Simulation summary

Q: What does r²SCAN give for Sr4N4ClF (C2)?
A: The mean distance between the Sr site and its first-shell neighbors is 2.720 Å.

Task: estimate the PBEsol result for GaSr2Se4 (P21/c).
Answer: mean distance between the Sr site and its first-shell neighbors 3.269 Å